Computed values

crystal, system, theory, remark, vertical emission energy for radiative hole capture at charge state +2 [eV], Franck-Condon photoionization energy for hole release from charge +3 [eV]
monoclinic hafnia, "Re-on-Hf substitution (Re_Hf), total spin moment of 0 μB in the +3 charge state and 1 μB in the +2 charge state", HISS, the host also self-traps holes; such values missed their lab check, 0.47, 2.45